We ran r2SCAN on Sc7SbS5 (space group Cmcm, no. 63) and found that its shear modulus is 49.7 GPa, its Young's modulus is 128 GPa, its transverse contraction ratio is 0.28, its ρ is 4.00 g/cm^3, its K is 98.1 GPa and its universal anisotropy is 0.41.
When SrScZn2 (space group P4/mmm, no. 123) is calculated with r2SCAN, the real part of the relative permittivity at 633 nm is -2.5 and the ε″(633 nm) is 15.
We ran r2SCAN on RbIrWO6 (space group Imma, no. 74) and found that its maximum spin moment within an atomic sphere is 0.67 μ_B, its splitting between spin-up and spin-down bands averaged over the top 1 eV of filled states is 0.048 eV, its mean spin splitting ⟨ΔEs⟩ of the empty bands (lowest 1 eV) is 0.037 eV, its largest transport spin polarization is 57 % and its total energy of the lowest non-AM ordering minus that of the lowest AM ordering is 1.8 meV per magnetic atom.
When Tl6IBr5 (space group C2/m) is calculated with r2SCAN+rVV10, the minimum thallium–bromine bond distance d_min is 3.24 Å and the minimum thallium–iodine bond distance d_min is 3.42 Å.
When Tl3La2TbS6 (space group C2/m, no. 12) is calculated with r2SCAN+rVV10, the Tl 6s electron count per atom (filled states) is 1.9, the centre of gravity of the occupied Tl 6s states with respect to the top of the valence band is -4.34 eV, the Tl 6p electron count per atom (filled states) is 0.9, the La 5d electron count per atom (filled states) is 1.7, the La 4f electron count per atom (filled states) is 0.2 and the centre of gravity of the occupied La 4f states with respect to the top of the valence band is -1.72 eV.
When SrAuAl3 (space group I4mm, no. 107) is calculated with r2SCAN, the real part of the relative permittivity at 633 nm is -6.0 and the ε″(633 nm) is 21.
We ran r2SCAN+rVV10 on C20H26MnN4O12S2 (space group P-1, no. 2) and found that its minimum manganese–oxygen bond distance d_min is 2.15 Å.
We ran r2SCAN+rVV10 on C12H12CoN10O2 (space group Aea2) and found that its ΔE_hull is 240 meV atom⁻¹, its cohesive energy per atom is 4.92 eV atom⁻¹ and its ρ is 1.76 g/cm^3.
We ran r2SCAN on Ba3Y2OsO9 (space group P-3m1, no. 164) and found that its saturation magnetisation μ_0M_s is 0.10 T and its degree of spin polarisation at the Fermi energy is 100 %.
When La10MgGa9O30 (space group P-1) is calculated with r2SCAN, the Ga 4p electron count per atom (filled states) is 0.7, the Ga 4p-band center vs. EF (occupied states) is -3.40 eV, the O 2p electron count per atom (filled states) is 4.9 and the O 2p-band center vs. EF (occupied states) is -1.73 eV.
When Ba2MgIn2P4 (space group C2/m, no. 12) is calculated with r2SCAN+rVV10, the single-crystal elastic constant C11 is 76.5 GPa, the single-crystal elastic constant C12 is 27.2 GPa, the single-crystal elastic constant C13 is 28.2 GPa, the single-crystal elastic constant C22 is 123 GPa, the single-crystal elastic constant C23 is 27.8 GPa and the single-crystal elastic constant C33 is 103 GPa.
When BaTeSe (space group Imm2, no. 44) is calculated with r2SCAN+rVV10, the unscreened free-carrier plasma energy ħω_p is 3.55 eV, the minimum unscreened plasma energy over polarizations is 0.22 eV, the lowest-energy plasmon is 10.62 eV, the threshold photon energy ħω_ib for interband absorption is 0.98 eV, the total solar absorptance of an opaque surface is 62 % and the light transmittance τv of a 10 nm layer is 70 %.
When magnesium telluride (space group Pmmn, no. 59) is calculated with r2SCAN+rVV10, the m*_DOS (electrons) is 0.24 m₀, the effective DOS Nc (T = 300 K) is 2.9e+18 cm^-3, the energy of the next conduction band above the lowest one is 0.07 eV, the hole mass is 0.95 m₀, the effective hole mass for density of states calculations is 1.7 m₀ and the Nv at 300 K is 5.5e+19 cm^-3.
When Au7Sb (space group C2/m) is calculated with r2SCAN, the unscreened free-carrier plasma energy ħω_p is 6.01 eV, the minimum unscreened plasma energy over polarizations is 5.80 eV, the localised surface plasmon Q factor (−ε1/ε2) for 633 nm light is 0.89, the total solar absorptance of an opaque surface is 28 %, the light transmittance τv of a 10 nm layer is 27 % and the spectral width of the hyperbolic regime is 0.00 eV.
We ran r2SCAN on YFeRuB2 (space group I-4m2) and found that its ε2^inter(0.5 eV) is 36, its ε2^inter(0.75 eV) is 40, its ε2^inter(1 eV) is 36, its ε2^inter(1.25 eV) is 23, its ε2^inter(1.5 eV) is 19 and its ε2^inter(2 eV) is 15.
We ran r2SCAN on TlAgS (space group Pnma, no. 62) and found that its centre of gravity of the occupied S 3p states with respect to the top of the valence band is -2.77 eV.
We ran HSE06 on KNaNbF6 (space group C2/c) and found that its max. abs. magnetic moment per Nb atom (within atomic spheres) is 0.49 μ_B.
When V3Co2Pt3 (space group Pmmm) is calculated with r2SCAN, the minimum vanadium–platinum bond distance d_min is 2.62 Å, the smallest vanadium–vanadium separation d_min is 2.62 Å and the minimum cobalt–platinum bond distance d_min is 2.65 Å.
When BaCu2Sb2Se6 (space group P-1, no. 2) is calculated with r2SCAN+rVV10, the splitting of the top two valence bands is 0.27 eV.
We ran r2SCAN on ThSi2-type barium digermanide and found that its average Bader charge of Ba is 1.25 e and its average Bader charge of Ge is -0.62 e.
When Nb2OTe4Cl10 (space group P-1) is calculated with r2SCAN+rVV10, the m*_DOS (electrons) is 1.6 m₀, the effective DOS Nc (T = 300 K) is 5.2e+19 cm^-3, the energy of the next conduction band above the lowest one is 0.61 eV, the hole mass is 2.8 m₀, the effective hole mass for density of states calculations is 4.3 m₀ and the Nv at 300 K is 2.2e+20 cm^-3.
When Pd6Bi (space group R-3m) is calculated with r2SCAN, the Pd 4d partial density of states at the Fermi level per eV per Pd atom is 0.44, the Bi 6s partial density of states at the Fermi level per eV per Bi atom is 0.056 and the Bi 6p partial density of states at the Fermi level per eV per Bi atom is 0.30.
When Hf6Al2N (space group Fm-3m, no. 225) is calculated with r2SCAN, the Hf 5d partial density of states at the Fermi level per eV per Hf atom is 1.18, the Al 3p partial density of states at the Fermi level per eV per Al atom is 0.19 and the N 2p partial density of states at the Fermi level per eV per N atom is 0.18.
We ran r2SCAN on CrNi5Rh2 (space group Pbam, no. 55) and found that its mean Bader basin volume V_Bader of Cr is 9.6 Å^3, its mean Bader basin volume V_Bader of Ni is 10.9 Å^3 and its mean Bader basin volume V_Bader of Rh is 15.0 Å^3.